crystal  space group  method  result  measured
Be₃CoSe₄  P4̄3m, No. 215  r²SCAN  ρ 4.55 g/cc; E_hull (compound itself excluded from the hull) 33 meV atom⁻¹; cohesive energy 4.03 eV atom⁻¹  -
K4NaAlP2  Ibam  r²SCAN  ρ 1.55 g/cc; E_hull (compound itself excluded from the hull) 54 meV atom⁻¹; cohesive energy 2.33 eV atom⁻¹; DOS at EF 0.26 per eV per atom  -
KHgCl₃  Pnma, No. 62  r²SCAN+rVV10  ρ 4.42 g/cc; E_hull (compound itself excluded from the hull) -18 meV atom⁻¹; cohesive energy 2.58 eV atom⁻¹  -
ZrBi₃N  P2/m, No. 10  r²SCAN  ρ 9.23 g/cc; E_hull (compound itself excluded from the hull) 52 meV atom⁻¹; cohesive energy 4.19 eV atom⁻¹; DOS at EF 0.20 per eV per atom  -
CsSnCl3  R3c  r²SCAN+rVV10  ρ 3.54 g/cc; E_hull (compound itself excluded from the hull) 12 meV atom⁻¹; cohesive energy 3.35 eV atom⁻¹  CsSnCl3 (monoclinic, P21/c): density 3.46 g/cm³ (single crystal, X-ray density)
Dy2MoO6  C2/c  r²SCAN+U  ρ 7.53 g/cc; E_hull (compound itself excluded from the hull) -45 meV atom⁻¹  -
2H-AgCoO₂  P6₃/mmc, No. 194  r²SCAN+U  ρ 7.57 g/cc; E_hull (compound itself excluded from the hull) -84 meV atom⁻¹  -
Ca₂Cu₉Zn₈  R3̄m, No. 166  r²SCAN  ρ 7.09 g/cc; E_hull (compound itself excluded from the hull) 12 meV atom⁻¹; cohesive energy 2.85 eV atom⁻¹; DOS at EF 0.38 per eV per atom  -